Simulation summary

Calculations on Cd_{In} in zinc-blende indium monophosphide (F-43m, no. 216) (q = -1) with r2SCAN (remark: such values missed their lab check, which had only other elements; one k-point can split like atoms by about 0.3 eV) yield an initial-state P 2p core-level shift (CLS) in binding energy vs. pristine bulk, mean over 4 atoms 2.5 Å from the defect centre of -0.52 eV and an initial-state In 3d core-level shift (CLS) in binding energy vs. pristine bulk, mean over 11 atoms 4.2 Å from the defect centre of -0.30 eV.